## Ca2MnSe3 [No. 63], spins alternating (001) planes
MGGAC results
net magnetic moment: 0.00 μB per atom

## FeCoNi2 [No. 139], +2.4% biaxial strain in the (001) plane
WC results
net magnetic moment: 1.45 μB per atom

## Au4Mn2Li3 [C2/m]
r2SCAN results
net magnetic moment: 0.94 μB per atom

## UCo2Si2 [No. 69], +3% biaxial strain in the (001) plane, other dimensions held
r2SCAN results
net magnetic moment: 0.32 μB per atom

## MnGa4 [No. 229], +1.5% shear strain between [110] and [001]
r²SCAN+rVV10 results
remark: not the ground state
net magnetic moment: 0.17 μB per atom

## MnSnSb2O8 [Cmmm]
optB88-vdW results
remark: not the ground state
net magnetic moment: 0.40 μB per atom

## Hg2Mn3Se4Te [No. 44]
PBEsol results
net magnetic moment: 1.47 μB per atom

## PtCo3Ni [R3m], +1.5% uniaxial strain along [010], other dimensions held
HSEsol results
net magnetic moment: 1.43 μB per atom

## NiSeO4 [No. 63]
r²SCAN+rVV10 results
remark: not the ground state
net magnetic moment: 0.33 μB per atom

## RuNiAl [No. 156]
vdW-DF-cx results
net magnetic moment: 0.00 μB per atom

## Mn4CoPtNi4 [No. 83]
r2SCAN results
remark: not the ground state; doubtful: the run may have ended in a false, metastable or unconverged electronic or spin state
net magnetic moment: 1.90 μB per atom

## Ru3Co2 [No. 139], +2.4% uniaxial strain along [001]
HSEsol results
remark: doubtful: the cells may be in different spin or electronic states, so their differences needn't come from the stated change
net magnetic moment: 1.22 μB per atom